DFT results

Crystal	Case	Functional	Zn effective coordination number	Mean bond length around Zn [Å]	O effective coordination number	Mean bond length around O [Å]	Se effective coordination number	Mean bond length around Se [Å]
cubic zinc blende ZnO with Se replacing 4.17% of the anions	supercell of Zn48O46Se2, σ_ij = 0 for all components	r2SCAN+rVV10	3.9	1.975	4.0	1.971	4.0	2.339